DFT results

HSE06 ΔSCF on r2SCAN geometries gives a complex of a strontium substitutional on zirconium and a chlorine substitutional on oxygen in monoclinic ZrO$_2$ (charge -1, on the O site with 3 Zr at 2.05 to 2.16 Å, atom: Sr with 6 O at 2.29 to 2.51 Å and 1 Cl at 2.75 Å, part of the defect) (remark: such values missed their lab check, which had only other elements) a core-level Sr 3d binding-energy shift (relative to Sr on Zr's site at charge -2) of 0.53 eV.

r2SCAN ΔSCF predicts that Na on Sr's site next to interstitial H in tetragonal SrTiO3 (I4/mcm) (charge 0, atom: Sr with 1 H at 2.54 Å and 12 O at 2.62 to 2.94 Å, 2.5 Å from the defect) (remark: such values missed their lab check, which had only other elements) has a core-level Sr 3d binding-energy shift (relative to the perfect crystal) of 0.05 eV, an initial-state part of the Sr 3d shift (relative to the perfect crystal) of 0.06 eV and a final-state (screening) part of the Sr 3d shift (relative to the perfect crystal) of -0.01 eV.

r2SCAN ΔSCF gives a complex of a strontium substitutional on hafnium and a sulfur substitutional on oxygen in monoclinic HfO$_2$ (No. 14) (charge +2, on the O site with 3 Hf at 2.04 to 2.14 Å, atom: Sr with 7 O at 2.22 to 2.82 Å and 1 S at 3.00 Å, part of the defect) (remark: such values missed their lab check, which had only other elements) a core-level Sr 3d binding-energy shift (relative to Sr on Hf's site at charge -2) of 2.50 eV, an initial-state part of the Sr 3d shift (relative to Sr on Hf's site at charge -2) of 2.46 eV and a final-state (screening) part of the Sr 3d shift (relative to Sr on Hf's site at charge -2) of 0.04 eV.

HSE06 ΔSCF on r2SCAN geometries gives C on O's site next to Sr on Hf's site in HfZrO4 (Pc) (polar orthorhombic phase, Hf and Zr in alternate (001) planes, charge -2, on the O site with 2 Hf at 2.12 to 2.24 Å and 2 Zr at 2.15 to 2.26 Å, atom: Sr with 7 O at 2.32 to 2.89 Å and 1 C at 2.54 Å, part of the defect) (remark: such values missed their lab check, which had only other elements) a core-level Sr 3d binding-energy shift (relative to Sr on Hf's site at charge -2) of 0.23 eV.